Computed values

CaPd$_{2}$Ga$_{2}$ in P4/nmm, no. 129 / r2SCAN / shear modulus: 20 GPa / Young's modulus: 55 GPa
ordered MgSe$_{0.5}$S$_{0.5}$(010) in Pmmn, no. 59 / r2SCAN / surface energy: 0.26 J/m²